Simulation summary

formula & symmetry & experimental value & theory & remark & result \\
\hline
tetragonal La$_4$Si$_2$O$_7$Se$_3$ & I4$_1$/amd, no. 141 & density = 5.753 g/cm³ (tetragonal, calculated from X-ray cell) & HSE06 & - & calculated least direct gap 3.39 eV; density 5.75 g/cm³; energy above competing phases 0 meV/atom \\
cubic TiGeF$_6$ & Fm-3m, no. 225 & - & HSE06 & - & calculated least direct gap 4.10 eV \\
monoclinic NaY(PO$_4$)F & C2/m, no. 12 & - & HSE06 & - & calculated least direct gap 7.59 eV \\
Li7W5O16 & P1 & - & r²SCAN+U & - & calculated least direct gap 1.74 eV \\
trigonal Sm$_2$O$_2$Se & P-3m1, no. 164 & - & HSE06 & 4f levels left out & calculated least direct gap 3.52 eV \\
rhombohedral Ba$_3$In(BO$_3$)$_3$ & R-3, no. 148 & - & HSE06 & - & calculated least direct gap 5.62 eV; calculated band gap with spin-orbit coupling 5.46 eV \\
Cd3BeS4 & I-42m & - & HSE06 & - & calculated least direct gap 2.71 eV \\
monoclinic NbV$_3$O$_8$ & Cm, no. 8 & - & HSE06 & - & calculated least direct gap 2.42 eV; density 4.28 g/cm³; energy above competing phases 22 meV/atom \\
trigonal CaSb$_4$Te$_7$ & P-3m1, no. 164 & - & HSE06 & - & calculated least direct gap 0.61 eV \\
tetragonal CaHgSn$_2$As$_4$ & I-4, no. 82 & - & HSE06 & - & calculated least direct gap 0.42 eV \\
orthorhombic Sr$_2$BeO$_3$ & Cmce, no. 64 & - & HSE06 & - & calculated least direct gap 5.63 eV; calculated band gap with spin-orbit coupling 5.50 eV \\
cubic Cs$_2$B$_{12}$H$_{12}$ & Fm-3, no. 202 & - & HSE06 & - & calculated least direct gap 6.47 eV \\